Calculated properties

[rev-vdW-DF2] adsorption system SiH₃OC(CH₃)(CHC(CH₃)(O)) on molybdenum (111) (remark: a lower, chelated state may have been missed): O–Si bond length in the adsorbate = 1.76 Å, d_max(Si-H) within the adsorbate = 1.81 Å
[rev-vdW-DF2] SiOCH(CH2N(CH3)2)(CH3) adsorbed on Ni/Si-terminated NiSi(111) precovered with 7.8 O per nm², surface cell area 1.16 nm² (remark: the surface itself rearranges; the layer rearranges into a lower form than its reference; the search may have missed a lower arrangement of the layer): O–Si bond length in the adsorbate = 1.66 Å